First-principles data

Y6RuO12 in R-3, neutral H interstitial, 38-atom cell by vdW-DF2 (remark: doubtful: the run may have ended in a false, metastable or unconverged electronic or spin state) => mean density of states in a window of roughly ±0.4 eV centred on E_F 0.278 states/eV per atom, electron spin polarization in an energy window around E_F 41.94 %, total spin magnetic moment of the cell 3.095 μ_B, maximum local spin moment 1.792 μ_B
intermetallic CeCu2In(110) in Fm-3m, film thickness 7.0 Å by GGA-PBEsol => net spin moment 0.2 Bohr magnetons per atom
rock-salt lead polonide(001), film thickness 9.9 Å by HSE => theoretical E_g 0.9 eV
intermetallic HfZr2Ti3Sn3 in Amm2 by MS-B86bl => heat of formation -0.5 eV/atom